Simulation summary

With RPBE//rev-vdW-DF2, we obtain for the reaction RhCl(PF3)2* → RhCl(PF3)* + PF3* on Rh(111) precovered with 6.4 Cl per nm² (1.57 nm² cell) (remark: the saddle has no imaginary mode on a rigid slab; any barrier to entering the layer is left out; the saddle is mainly another motion than the bond's breaking) an energy of the transition state relative to the gas-phase reactant of 1.45 eV.
Calculations on the surface reaction HCOOH_ads → COOH_ads + H_ads on Mo(110) with 5.3 × 10¹⁴ cm⁻² of preadsorbed Cl (lateral cell area: 1.12 nm²) with r²SCAN+rVV10//rev-vdW-DF2 (remark: the same calculation in rev-vdW-DF2 missed its lab check on clean surfaces' barriers; the barrier may be too high, as the path starts above the reactants' lowest state; the layer rearranges into a higher form than its reference, and a lower one may exist; any barrier to entering the layer is left out) yield an energy of the transition state relative to the gas-phase reactant of -0.94 eV.
With optB88-vdW//rev-vdW-DF2, we obtain for H abstraction from NH$_3$* forming NH$_2$* and H* on Ru(0001) functionalized with 1.9 acac per nm² (1.59 nm² cell, acac: acetylacetonate) (remark: the same calculation in rev-vdW-DF2 missed its lab check on clean surfaces' barriers; the barrier may be too high, as the path starts above the reactants' lowest state; any barrier to entering the layer is left out) an energy of the transition state relative to the gas-phase reactant of 0.18 eV.
Calculations on the reaction Al(CH3CH(CH2)CH3)2(Cp)* → Al(CH3CH(CH2)CH3)(Cp)* + CH3CH(CH2)CH3* on Al-terminated Al3Ti(110) with RPBE//rev-vdW-DF2 (remark: the path may rise further; only an estimate, as no saddle converged) yield an energy of the transition state relative to the gas-phase reactant of 1.37 eV.
Calculations on the elementary step AlFI$_2$* → AlI$_2$* + F* at the Al/Ni-terminated (110) surface of NiAl with RPBE//rev-vdW-DF2 yield an energy of the transition state relative to the gas-phase reactant of -0.39 eV.
Calculations on scission of surface-bound Si$_3$H$_8$ into surface-bound SiH$_3$SiH$_2$ and SiH$_3$ on the Ni/Si termination of NiSi(111) with RPBE//rev-vdW-DF2 yield an energy of the transition state relative to the gas-phase reactant of 1.15 eV.
With rev-vdW-DF2, we obtain for splitting of chemisorbed CH$_3$CCH into adsorbed CH$_2$CCH and a hydrogen adatom on Al-terminated RuAl(100) (remark: this method missed its lab check) an energy of the transition state relative to the gas-phase reactant of -0.18 eV.
With r²SCAN+rVV10//rev-vdW-DF2, we obtain for SiH$_2$Cl$_2$* → SiH$_2$Cl* + Cl* on Ni(111) (remark: the same calculation in rev-vdW-DF2 missed its lab check; it probably has a faster way to split; only an estimate, as no saddle converged; a reactant or product has no intact minimum) an energy of the transition state relative to the gas-phase reactant of -0.45 eV.